First-principles data

r²SCAN+rVV10 run on AlKSi3CS6(10-17) surface (space group R3m) (remark: may be polar) finished: surface energy = 0.76 J/m²
DFT-PBEsol run on AlOs4TaTiSc(2 0 1) surface (space group P4/mmm) finished: surface energy = 3.20 J/m²
DFT-r2SCAN run on In4Pt2Y5(3 2 0) surface (space group Pbam) finished: surface energy = 1.29 J/m²
DFT-r2SCAN run on Ga3InN4(2 1 0) surface (space group Pmn21) finished: surface energy = 1.69 J/m²
DFT-r2SCAN run on TiAlBiCaO6(0001) surface (space group R3) finished: surface energy = 1.23 J/m²
r²SCAN+rVV10 run on alpha-Bi4Rh(1 0 0) surface finished: surface energy = 0.70 J/m²
DFT-r2SCAN run on SrHf2ZrN4 (space group P2/m), (111) surface finished: surface energy = 1.07 J/m²
r²SCAN+rVV10 run on AgMg3PdP3O12(1 1 0) surface (space group C2/c) finished: surface energy = 0.88 J/m²
DFT-r2SCAN run on Y3Cd2Ga4Ge2 (space group P-3m1), (01-14) surface finished: surface energy = 0.87 J/m²
DFT-r2SCAN run on Ni2Mg3(1 0 0) surface (space group P21/m), spin-paired calculation finished: surface energy = 0.83 J/m²
DFT-r2SCAN run on BeAl2Si2O8 (space group I41/acd), (110) surface finished: surface energy = 1.75 J/m²
r²SCAN+rVV10 run on Ir4Si3As2Te3(0 1 0) surface (space group P1) finished: surface energy = 1.35 J/m²